Calculated properties

YCl(OH)(H2O)6⁺ (aq), spin singlet, dodecahedral coordination
functional: ωB97M-V/SMD//B3LYP-D4 with no outer waters
intrinsic atomic orbital partial charge on yttrium: 1.31 e
Knizia IAO charge on the ligated Cl atom: -0.65 e
IAO group charge averaged over the water ligands: 0.15 e
IAO charge on the hydroxide ligand: -0.59 e
maximum hydrogen IAO charge: 0.432 e

Y(OH)2(H2O)5⁺ (aq), capped octahedral, singlet
functional: ωB97M-V/SMD//B3LYP-D4 with no outer waters
intrinsic atomic orbital partial charge on yttrium: 1.41 e
IAO group charge averaged over the water ligands: 0.16 e
mean IAO charge of the hydroxo ligands: -0.60 e
maximum hydrogen IAO charge: 0.432 e

Y(NH2OH)(H2O)7³⁺ (aq), square antiprismatic, singlet, ligand bound by 1 O on N, protonated at amine N; ligand, in any protonation state: hydroxylamine
functional: ωB97M-V/SMD//B3LYP-D4 with no outer waters
intrinsic atomic orbital partial charge on yttrium: 1.47 e
Σq_IAO over the NH2OH ligand: 0.28 e
IAO group charge averaged over the water ligands: 0.18 e
maximum hydrogen IAO charge: 0.435 e

aqueous [Y(HO2)2(OH)(H2O)3] complex, distorted dodecahedral, singlet, ligand bound by 2 O and 2 OH, protonated at coordinated O ×2; ligand, in any protonation state: peroxide
functional: ωB97M-V/SMD//B3LYP-D4 with no outer waters
intrinsic atomic orbital partial charge on yttrium: 1.37 e
IAO ligand charge q(HO2), mean per ligand: -0.58 e
IAO group charge averaged over the water ligands: 0.14 e
IAO charge on the hydroxide ligand: -0.62 e
maximum hydrogen IAO charge: 0.432 e